First-principles data

* magnesium beryllium telluride (MgBeTe2) in Pna2_1, No. 33: r²SCAN+rVV10 density 4.36 g/cm³, energy above competing phases 37 meV/atom, cohesive energy 3.39 eV/atom
* C3 N5 Y1 in Pbca, No. 61: r²SCAN+rVV10 density 3.68 g/cm³, energy above competing phases 5 meV/atom, cohesive energy 6.32 eV/atom
* cobalt platinum gallium telluride (CoPtGa2Te6) in P2_1/m, No. 11: r²SCAN+rVV10 density 6.98 g/cm³, energy above competing phases 27 meV/atom, cohesive energy 3.55 eV/atom, states at Fermi level 0.19 per eV per atom
* Nb2 O5 Si1 in P-1, No. 2: DFT-r2SCAN density 5.49 g/cm³, energy above competing phases 73 meV/atom, cohesive energy 6.64 eV/atom